DFT results

Calculations on Mo2AsP (Pmm2) (4 + 4 superlattice) with r2SCAN meta-GGA yield an As–neighbour distance averaged over the 6 closest atoms of 2.531 angstrom.